Within r2SCAN+rVV10 with HSE06 band edges, Fd-3m LaPt2(111) on Fm-3m CaF2(111), fit 3 (remark: this method failed a lab check: a barrier's change between two metals on one substrate) is found to have an electron Schottky barrier of 2.00 eV and a hole Schottky barrier of 7.49 eV.
Within r2SCAN+rVV10 with HSE06 band edges, a R-3m PtCoO2(0001) contact to P21/m V2O5(001) (remark: this method failed a lab check: a barrier's change between two metals on one substrate) is found to have an electron Schottky barrier of 0.340 eV and a hole Schottky barrier of 2.49 eV.
Within r2SCAN+rVV10 with HSE06 band edges, a Pm-3m Fe4N(110) contact to F-43m BAs(110) (remark: this method failed a lab check: a barrier's change between two metals on one substrate) is found to have an electron Schottky barrier of 1.32 eV and a hole Schottky barrier of 0.438 eV.
an I4/mmm MoSi2(001) contact to Fm-3m MnO(100) was studied in r2SCAN+rVV10 with HSE06 band edges (remark: this method failed a lab check: a barrier's change between two metals on one substrate), where its electron Schottky barrier equals -0.108 eV and its hole Schottky barrier equals 3.12 eV.
the VGe2–Si(001) interface was studied in r2SCAN with HSE06 band edges, where its electron Schottky barrier equals 0.505 eV and its hole Schottky barrier equals 0.614 eV.
Within r2SCAN+rVV10 with HSE06 band edges, a P42/mnm IrO2(100) contact to Pnma CaTiO3(001) (remark: this method failed a lab check: a barrier's change between two metals on one substrate) is found to have an electron Schottky barrier of 1.11 eV and a hole Schottky barrier of 2.82 eV.
Within r2SCAN+rVV10 with HSE06 band edges, single-layer MoTe2/Mo(111) (remark: this method failed a lab check: a barrier's change between two contacts, against spectra) is found to have an electron Schottky barrier of 0.605 eV and a hole Schottky barrier of 0.771 eV.
a Fm-3m Au(100) contact to Pn-3m SiC2N4(100) was studied in r2SCAN+rVV10 with HSE06 band edges (remark: this method failed a lab check: a barrier's change between two metals on one substrate), where its electron Schottky barrier equals 3.74 eV and its hole Schottky barrier equals 1.83 eV.
Within r2SCAN+rVV10 with HSE06 band edges, single-layer GaS/PdTe2 (remark: this method failed a lab check: a barrier's change between two contacts, against spectra) is found to have an electron Schottky barrier of 1.11 eV and a hole Schottky barrier of 2.16 eV.
Within r2SCAN+rVV10 with HSE06 band edges, a P63/mmc NiSb(10-11) contact to P63/mmc LaSeF(10-10) (remark: this method failed a lab check: a barrier's change between two metals on one substrate) is found to have an electron Schottky barrier of 0.528 eV and a hole Schottky barrier of 1.92 eV.
the Yb3Si5–ZnS(110) interface was studied in r2SCAN with HSE06 band edges (remark: this method failed a lab check: a barrier's change between two contacts on one III–V crystal; this method failed a lab check: a barrier's change between two nitrides or other such compounds on Si or Ge), where its electron Schottky barrier equals 0.962 eV and its hole Schottky barrier equals 2.40 eV.
I41/amd Sn(100) on Pm-3m BaZrO3(110) was studied in r2SCAN+rVV10 with HSE06 band edges (remark: this method failed a lab check: a barrier's change between two metals on one substrate), where its electron Schottky barrier equals 0.846 eV and its hole Schottky barrier equals 3.83 eV.
Within r2SCAN+rVV10 with HSE06 band edges, a P-3m1 Ti2O(10-10) contact to P42/mnm SnO2(101) (remark: this method failed a lab check: a barrier's change between two metals on one substrate) is found to have an electron Schottky barrier of -0.550 eV and a hole Schottky barrier of 3.40 eV.
Within r2SCAN+rVV10 with HSE06 band edges, RuAl(110) on a Sr-terminated SrZrO3(010) (orthorhombic perovskite structure) substrate is found to have an electron Schottky barrier of 1.81 eV.
single-layer antimonene/VN(100) was studied in r2SCAN+rVV10 with HSE06 band edges (remark: this method failed a lab check: a barrier's change between two contacts, against spectra), where its electron Schottky barrier equals 0.441 eV and its hole Schottky barrier equals 1.03 eV.
R-3m Bi(01-12) on Fm-3m NaI(110) was studied in r2SCAN+rVV10 with HSE06 band edges (remark: this method failed a lab check: a barrier's change between two metals on one substrate), where its electron Schottky barrier equals 2.21 eV and its hole Schottky barrier equals 2.25 eV.
the Er–CdS(000-1) interface was studied in r2SCAN with HSE06 band edges (remark: this method failed a lab check: a barrier's change between two contacts on one III–V crystal; this method failed a lab check: a barrier's change between two nitrides or other such compounds on Si or Ge; 4f levels left out), where its electron Schottky barrier equals 0.489 eV and its hole Schottky barrier equals 1.67 eV.
a P6/mmm TaB2(0001) contact to R-3m CdCl2(0001), coincidence cell 2 was studied in r2SCAN+rVV10 with HSE06 band edges (remark: this method failed a lab check: a barrier's change between two metals on one substrate), where its electron Schottky barrier equals 2.55 eV and its hole Schottky barrier equals 2.32 eV.
Within r2SCAN+rVV10 with HSE06 band edges, a Pm-3m TbHg(110) contact to F-43m AlP(110) (remark: this method failed a lab check: a barrier's change between two metals on one substrate; 4f levels left out) is found to have an electron Schottky barrier of 0.442 eV and a hole Schottky barrier of 1.82 eV.
a P63/mmc NiSb(10-10) contact to I41/a CaWO4(001) was studied in r2SCAN+rVV10 with HSE06 band edges (remark: this method failed a lab check: a barrier's change between two metals on one substrate), where its electron Schottky barrier equals 1.87 eV and its hole Schottky barrier equals 3.71 eV.
Within r2SCAN with HSE06 band edges, the Zr5Si3–BeTe(001) interface (remark: this method failed a lab check: a barrier's change between two contacts on one III–V crystal; this method failed a lab check: a barrier's change between two nitrides or other such compounds on Si or Ge) is found to have an electron Schottky barrier of 1.43 eV and a hole Schottky barrier of 0.977 eV.
a Fm-3m Pt(110) contact to R-3m B6As(01-12) was studied in r2SCAN+rVV10 with HSE06 band edges (remark: this method failed a lab check: a barrier's change between two metals on one substrate), where its electron Schottky barrier equals 1.91 eV and its hole Schottky barrier equals 1.48 eV.
Within r2SCAN+rVV10 with HSE06 band edges, a Pm-3n V3Sn(100) contact to P42/mnm SnO2(100) (remark: this method failed a lab check: a barrier's change between two metals on one substrate) is found to have an electron Schottky barrier of -0.479 eV and a hole Schottky barrier of 3.33 eV.
Within r2SCAN+rVV10 with HSE06 band edges, a P-3m1 Ta2C(0001) contact to P-3m1 SnS2(0001) (remark: this method failed a lab check: a barrier's change between two metals on one substrate) is found to have an electron Schottky barrier of 0.952 eV and a hole Schottky barrier of 1.33 eV.
a Fm-3m Cu(111) contact to F-43m ZnS(111)B, coincidence cell 4 was studied in r2SCAN+rVV10 with HSE06 band edges (remark: this method failed a lab check: a barrier's change between two metals on one substrate), where its electron Schottky barrier equals 1.62 eV and its hole Schottky barrier equals 1.78 eV. In the lab, Cu on ZnS shows a Schottky barrier for electrons of 1.75 eV (300 K, vacuum cleaved, photoresponse).
Fm-3m VN(100) on F-43m CdS(100) was studied in r2SCAN+rVV10 with HSE06 band edges (remark: this method failed a lab check: a barrier's change between two metals on one substrate), where its electron Schottky barrier equals -0.118 eV and its hole Schottky barrier equals 2.23 eV.
a Fm-3m Th(111) contact to P63mc AlN(0001)B, coincidence cell 2 was studied in r2SCAN+rVV10 with HSE06 band edges (remark: this method failed a lab check: a barrier's change between two metals on one substrate), where its electron Schottky barrier equals 1.87 eV and its hole Schottky barrier equals 3.77 eV.
Within r2SCAN+rVV10 with HSE06 band edges, an I4/mmm In(110) contact to Fm-3m Li3Sb(111) (remark: this method failed a lab check: a barrier's change between two metals on one substrate) is found to have an electron Schottky barrier of 0.618 eV and a hole Schottky barrier of 0.410 eV.
the Cu–Ge(111) interface was studied in r2SCAN with HSE06 band edges, where its electron Schottky barrier equals 0.564 eV and its hole Schottky barrier equals 0.0882 eV. In the lab, Cu on Ge shows a Schottky barrier for electrons of 0.48 eV (300 K).
a Pnma Ni2Si(100) contact to F-43m BAs(110) was studied in r2SCAN+rVV10 with HSE06 band edges (remark: this method failed a lab check: a barrier's change between two metals on one substrate), where its electron Schottky barrier equals 1.34 eV and its hole Schottky barrier equals 0.412 eV.
Within r2SCAN+rVV10 with HSE06 band edges, a Fm-3m Ag(100) contact to Ia-3d Y3Al5O12(110) (remark: this method failed a lab check: a barrier's change between two metals on one substrate) is found to have an electron Schottky barrier of 2.80 eV and a hole Schottky barrier of 3.45 eV.
Within r2SCAN+rVV10 with HSE06 band edges, a Fm-3m Pt(111) contact to Fm-3m ZrO2(111), coincidence cell 2 (remark: this method failed a lab check: a barrier's change between two metals on one substrate) is found to have an electron Schottky barrier of 2.03 eV and a hole Schottky barrier of 2.97 eV.